Compound & Symmetry & Case & Method & Calculated smallest direct gap [eV] \\
\hline
tetragonal Na$_{2}$HgO$_{2}$ & I4/mmm & under biaxial strain of -1.5% in the (001) plane & DFT-PBE & 1.844 \\